Computed values

| compound | case | method | remark | log10 of the prefactor of the reaction from the adsorbed state in s⁻¹ at 250 °C | log10(k/s⁻¹) from the adsorbed state at 250 °C |
|---|---|---|---|---|---|
| a-SiO₂ (4.1 OH/nm²) | reaction [C4H7O2]* + Hf(NMe2)4 → NMe2* + [C4H7O2]Hf(NMe2)3 (Hf(NMe2)4 = tetrakis(dimethylamido)hafnium) at a full inhibitor layer of butanoic acid (bound by nPrCOOH + OH* → C4H7O2* + H2O; 3.4 per nm²), less one molecule per cell,, 1.45 nm² slab cell, gas phase at 10 Pa | transition-state theory on r2SCAN+rVV10 | not checked against measurements; a higher saddle may lie on the way; an unconfirmed saddle; one patch of a glass that a learned potential made; the slab has a lower form; with estimated vibrations | 13.1 | 1.0 |
| amorphous Si3N4 with 4.3 NH2 and 4.3 NH per nm² | reaction N-H* + RuCpEt(CO)2 → N-RuEt(CO)2* + CpH (RuCpEt(CO)2 = dicarbonyl(cyclopentadienyl)(ethyl)ruthenium) at a full inhibitor layer of acetic acid (bound by AcOH + NH2* → C2H3O2* + NH3; 4.3 per nm²), 1.16 nm² cell, gas at 10 Pa | transition-state theory on r2SCAN+rVV10 | not checked against measurements; its edge-sharing tetrahedra may be unusually reactive; one patch of a glass that a learned potential made; the slab has a lower form; with estimated vibrations | 12.3 | -13.4 |
| pristine Ru(0001) | reaction [C2H5S]* + Ru(EtCp)2 → EtCp* + [C2H5S]Ru(EtCp) (Ru(EtCp)2 = bis(ethylcyclopentadienyl)ruthenium) at a full inhibitor layer of ethanethiol (bound by EtSH → C2H5S* + ½ H2; 6.3 per nm²), less one molecule per cell,, 1.57 nm² slab cell, gas phase at 10 Pa | transition-state theory on r2SCAN+rVV10 | not checked against measurements; from a constrained structure, not a true saddle; with estimated vibrations | 12.8 | -35.5 |
| pristine W(110) | reaction [C5H13O2Si]* + Ru(tmm)(CO)3 → [C5H13O2Si]Ru(tmm)(CO)2* + CO (Ru(tmm)(CO)3 = tricarbonyl(trimethylenemethane)ruthenium) at a full inhibitor layer of trimethoxy(propyl)silane (bound by Si(nPr)(OMe)3 → SiC5H13O2* + CH2O* + ½ H2; 2.0 per nm²), 1.48 nm² slab cell, gas phase at 10 Pa | transition-state theory on r2SCAN+rVV10 | not checked against measurements; an unconfirmed saddle; with estimated vibrations | 10.3 | -6.3 |
| pristine Cu(111) | reaction AlMe2(OiPr) → AlMe(OiPr)* + Me* (AlMe2(OiPr) = isopropoxodimethylaluminium) at a full inhibitor layer of butanethiol (bound by BuSH → C4H9S* + ½ H2; 6.1 per nm²), 1.48 nm² slab cell, gas phase at 10 Pa | transition-state theory on r2SCAN+rVV10 | not checked against measurements; from a constrained structure, not a true saddle; the inhibitors move aside, over an unknown barrier; with estimated vibrations | 11.8 | -32.4 |